Ba2Sn (Pnma), self-trapped hole
functional: r²SCAN
remark: no self-trapped carrier was found
polaron self-trapping energy: 0.00 eV

ordered Hf<sub>0.5</sub>Zr<sub>0.5</sub>N (R-3m), (0001) face, terminated by half a layer of Zr over N
functional: r²SCAN
outward relaxation of surface Zr atoms relative to the slab center: -0.22 Å

Nb<sub>2</sub>PS<sub>10</sub> (P2<sub>1</sub>2<sub>1</sub>2), bromine substitutional on sulfur (Br<sub>S</sub>), 4c site (0.19, 0.72, 0.07)
functional: r2SCAN+rVV10 with HSE06 band edges
ZPL energy for electron capture by the 0 charge state: 1.62 eV
reorganization energy for electron capture by the q = 0 defect: 0.85 eV
⟨ħω⟩ (e⁻ capture, initial q = 0): 30 meV
classical ΔE<sub>b</sub> for nonradiative electron capture at charge 0: 0.17 eV
emission peak energy for radiative electron capture in charge state 0: 0.77 eV
FWHM at 300 K of the luminescence from electron capture by a centre of charge 0: 0.52 eV

NaFe(SO4)F·2H2O (P21/m), (100) surface, ending in 2 H over Na
functional: r2SCAN+U
sphere-integrated magnetic moment of the topmost iron atoms: 3.42 μ_B